{"compound": "hydroxylated α-Al₂O₃(0001) (15.3 bridging OH/nm²)", "system": "ordered monolayer of the silanetriol C4H12O3Si (O-H* + R-Si(OH)3 → O-Si(OH)2R* + H2O, R = butyl), Γ = 5.11 molecules nm⁻², 1/cell", "method": "rev-vdW-DF2", "remark": "this kind of calculation missed its lab check; the silanes aren't cross-linked", "monolayer thickness (from the uncoated surface's top atom to the molecules', not counting H) [Å]": 7.2}
{"compound": "the gas-phase dissociative electron attachment e⁻ + VCl → V⁻ + Cl", "method": "PBE0-D3(BJ)//ωB97X-D3(BJ)", "remark": "not checked against measurements", "thermochemical threshold energy at 0 K [eV]": 3.88}
{"compound": "4H-SiC", "system": "Cr dopant on a Si site (Cr_Si), 4H polytype, charge -2, spin 2, on the quasi-cubic site of Si, about C3v symmetry, nucleus: Cr with 4 C at 2.05 to 2.07 Å, part of the defect and with the most spin", "method": "PBEsol on HSE06 geometries", "remark": "not checked against measurements", "quadrupole coupling eQVzz/h of ⁵³Cr [MHz]": -31.3}
{"compound": "free-standing 2H-WS₂ monolayer with Ti at the W site", "method": "dielectric-dependent range-separated hybrid r2SCAN", "remark": "depends on the cell's size; such values missed their lab check", "transition level above valence band (+1/0) [eV]": 0.22, "transition level below conduction band (+1/0) [eV]": 2.70, "transition level relative to the vacuum level (+1/0) [eV]": -6.21}
{"compound": "the gas-phase dissociative ionization e⁻ + n-Si4H10 → SiH3SiH2SiH2SiH2⁺ (rearranged) + H + 2 e⁻", "system": "parent molecule: tetrasilane", "method": "B2GP-PLYP-D3(BJ)//ωB97X-D3(BJ)", "remark": "not checked against measurements", "thermochemical threshold energy at 0 K [eV]": 10.04}
{"compound": "β-Si3N4(0001) with 6.0 NH2 and 6.0 NH per nm²", "system": "surface N atom (bonded to 2 H, and to C of the adsorbate; 1.8 Å above the adsorbate-free surface's top heavy atom) beside reacted HCHO (turned into CH4NO (with NH2 from the slab, on Si)), coverage 0.67 per nm²", "method": "HSE06 ΔSCF on r2SCAN+rVV10 geometries", "remark": "its lab check passed, but had no case like this; other products may be lower", "core-level N 1s binding energy (from the vacuum level of the adsorbate-free surface, calibrated to one measured line) [eV]": 403.32, "core-level N 1s binding-energy shift (relative to the substrate's own line) [eV]": 2.88}
{"compound": "the aqueous cleavage of the P-O bond of [PH(O)2-OCH2CH3]⁻ by OH⁻", "system": "3 further explicit waters, etchant at 1 mol/L, associative path", "method": "LC-ωPBE-D3(BJ)/SMD//B3LYP-D4", "remark": "this method missed its lab check; in ωB97M-V/SMD it lies below a neighboring minimum, so is no barrier from that side; continuum solvation is poor at so high a charge", "Gibbs energy of the first transition state relative to the separated reactants (P-O forms, 25 °C) [kJ/mol]": 122.5, "Gibbs energy of the second transition state relative to the separated reactants (P-O breaks and H transfer, 25 °C) [kJ/mol]": 121.8}
{"compound": "amorphous In-Ga-Zn oxide (In:Ga:Zn = 3:1:2)", "system": "defect-free, quenched sample 3", "method": "r2SCAN ΔSCF", "remark": "such values missed their lab check; a learned potential made the glass", "change in the mean binding-energy difference O 1s less In 3d (relative to crystalline In2O3) [eV]": 0.07, "change in the mean binding-energy difference O 1s less Ga 2p (relative to crystalline β-Ga2O3) [eV]": -0.39, "change in the mean binding-energy difference O 1s less Zn 2p (relative to crystalline ZnO) [eV]": -0.47}
{"compound": "MgPt₅P", "space_group": "P4/mmm", "system": "after r2SCAN structural relaxation", "method": "LAK", "product ρλ of resistivity and mean free path (constant mean free path, along a) [×10⁻¹⁶ Ω m²]": 15.4, "product ρλ of resistivity and mean free path (constant mean free path, along c) [×10⁻¹⁶ Ω m²]": 14.8, "product ρλ of resistivity and mean free path (constant mean free path, from the conductivity's mean over directions) [×10⁻¹⁶ Ω m²]": 15.2}
{"compound": "third intermediate in the aqueous cleavage of the Ge-O bond of GeF3-OSiH3 (a cluster model of SiGe's oxide) by H3PO4", "system": "3 further explicit waters, etchant at 1 mol/L, associative path; at this point: adduct", "method": "ωB97M-V/SMD//B3LYP-D4", "Ge-O Wiberg bond order (bond to the leaving group)": 0.44, "intrinsic atomic orbital charge on the central Ge [e]": 1.84, "intrinsic atomic orbital charge on the leaving O [e]": -0.84}
{"compound": "hydrogenated amorphous silicon carbon nitride (SiCN:H) with 39 at.% H (model composition Si₃₆N₂₂C₂₈H₅₄)", "system": "reaction Si-C + H2O → Si-OH + H-C of one molecule with one Si-C bond, at a representative 1.85 Å Si–C bond, attacked Si coordinated by 1 H, 1 N and 2 C, leaving C by 1 H and 3 Si at 106°, 110° and 116° to the bond", "method": "transition-state theory on r2SCAN+rVV10", "remark": "not checked against measurements; the glass is a bond-switching model; no tunnelling or back reaction", "log10 of the prefactor in s⁻¹ (including the zero-point term, 900 °C)": 12.5}
{"compound": "gas-phase reaction between RuF₅ and SiH₃ yielding RuF₄ and SiH₃F by abstraction", "method": "CCSD(T)//ωB97X-D3(BJ)", "remark": "the same calculation in ωB97M-V missed its lab check on transition metals' reaction enthalpies", "reaction enthalpy at 298 K [kJ/mol]": -396.0}
{"compound": "amorphous Ga-Zn-O with Ga:Zn = 1:2", "system": "O atom (bonded to 1 Ga and 3 Zn; to 4 Zn without the defect; 2.38 Å from the defect) at an O vacancy (charge 0; the missing O was bonded to 2 Ga and 1 Zn; nearest metals Ga at 1.6 Å, Ga at 1.6 Å, Zn at 2.9 Å, Zn at 3.4 Å and Zn at 3.4 Å)", "method": "r2SCAN", "remark": "such values missed their lab check; a learned potential made the glass; includes a lasting rearrangement of the glass; the sign means little, as η is near 1", "quadrupole coupling C_Q of ¹⁷O [MHz]": 2.12, "field-gradient asymmetry η": 0.99}
{"compound": "interstitial H at the metastable form of the coincidence interface of Si-terminated NiSi2(111) with N-terminated TiN(111)", "system": "interfacial solute density of one atom per 0.88 nm², 7:12 surface cells in coincidence at 10.9°, TiN side strained by -2.8% and -2.8%", "method": "PBEsol", "remark": "not checked against measurements; an idealized interface, with no sites tried inside the TiN; the clean interface may be only metastable", "segregation energy from an interstitial site in bulk NiSi2 (negative if bound) (most stable site) [eV]": -1.58}
{"compound": "Ir⁻ + NH₃ channel in DEA to Ir(NH₃) in the gas phase", "method": "ωB97M-V//ωB97X-D3(BJ)", "remark": "not checked against measurements", "thermochemical threshold energy at 0 K [eV]": -0.40}
{"compound": "gas-phase reaction Zn(iPr)2 → Zn(iPr) + iPr", "method": "ωB97M-V//PBE0-D3(BJ)", "remark": "this method missed its lab check", "bond dissociation enthalpy at 298 K [kJ/mol]": 248.1, "Gibbs energy of reaction at 298 K and 1 bar [kJ/mol]": 192, "Gibbs energy of reaction at 500 K and 1 bar [kJ/mol]": 152, "Gibbs energy of reaction at 700 K and 1 bar [kJ/mol]": 112}
{"compound": "amorphous HfO₂ with a surface OH density of 6.7 nm⁻²", "system": "surface Hf atom (bonded to 6 O, and to S of the adsorbate; 3.3 Å below the adsorbate-free surface's top heavy atom) beside intact adsorbed MeSH, coverage = 0.84/nm2", "method": "r2SCAN+rVV10", "remark": "one small patch, and a learned potential made the glass", "shortest bond length Hf-O [Å]": 1.99, "longest bond length Hf-O [Å]": 2.26, "bond length Hf-S (to the adsorbate) [Å]": 2.96}
{"compound": "reaction WHCl₂(g) → WCl₂(g) + H(g)", "method": "CCSD(T)//ωB97X-D3(BJ)", "remark": "not checked against measurements; a ground state's spin is unsure", "bond dissociation energy at 0 K [eV]": 2.95}
{"compound": "(11-23)[1-100] symmetric tilt grain boundary in AlB2-type TiB2", "method": "PBEsol + Landauer transport", "remark": "the same calculation in r2SCAN missed its lab check on pure metals' clean boundaries", "specific resistance [fΩ m²]": 5.79, "mean electron reflection probability [%]": 64.4, "Landauer conductance per area [×10¹⁵ S/m²]": 0.1113}
{"compound": "helium–strontium neutral-atom pair in isolation", "system": "lowest electronic state found, classical scattering, repulsive part of the potential, vs. center-of-mass energy", "method": "scalar-relativistic PBE0", "remark": "not checked against measurements", "momentum-transfer cross section (at 100 eV) [Å²]": 1.70, "momentum-transfer cross section (at 300 eV) [Å²]": 0.810, "momentum-transfer cross section (at 1000 eV) [Å²]": 0.299, "momentum-transfer cross section (at 3000 eV) [Å²]": 0.103}
{"compound": "c-Si", "system": "Ge–C defect pair (Ge_Si–Cᵢ), charge +1, spin 1/2, about Cs symmetry, nucleus: Si with 4 Si at 2.34 to 2.36 Å, 3.31 Å from the atom with the most spin, mean of 2 alike", "method": "HSE06", "remark": "sensitive to the k-mesh; rough, as it's sensitive to the k-mesh; the isotropic part lacks core polarization", "principal ²⁹Si hyperfine value (smallest in size) [MHz]": -21.2, "principal ²⁹Si hyperfine value (middle in size) [MHz]": -21.8, "principal ²⁹Si hyperfine value (largest in size) [MHz]": -36.9}
{"compound": "fluorine substituting for oxygen in amorphous indium gallium zinc oxide (In:Ga:Zn = 1:1:2)", "system": "parent site O, CN = 4: Ga (1.83 Å), Zn (1.95, 1.97, 2.05 Å)", "method": "HISS", "remark": "a learned potential made the glass; not checked against measurements; one site in one model", "reaction energy of filling the O vacancy (negative if favourable) (from ½F2, charge 0 when empty and +1 when filled, Fermi level at the conduction band minimum) [eV]": -4.14, "reaction energy of filling the O vacancy (negative if favourable) (from ½F2, charge +2 when empty and +1 when filled, Fermi level at the conduction band minimum) [eV]": -5.53}
{"compound": "amorphous In-Zn-O with In:Zn = 1:3", "system": "O atom (bonded to 1 In and 3 Zn; 3.83 Å from the defect) at interstitial H (charge -1; as a hydroxyl; nearest metals Zn at 2.2 Å, Zn at 2.4 Å, Zn at 2.4 Å, Zn at 2.4 Å and Zn at 2.4 Å)", "method": "r2SCAN", "remark": "not checked against measurements; a learned potential made the glass; it may ionize in a larger cell; metals trap two of the electrons, and in HSE06 such forms are almost never as stable as charge +1; without the cell's charged background, about 0.2 eV higher per unit of positive charge; with the core hole its sign may differ", "initial-state O 1s binding-energy shift (relative to its element's mean in the defect-free film) [eV]": 0.04, "initial-state O 1s binding-energy shift (relative to the same atom without the defect) [eV]": 0.00}
{"compound": "Ta(CH₃O)(NH₃)* → Ta(NH₃)* + CH₃O* on TaN(10-11) (ε phase, N-term.)", "method": "optB88-vdW//rev-vdW-DF2", "remark": "this method puts whole depositions too far uphill", "reaction energy (each species adsorbed separately) [eV]": 0.07}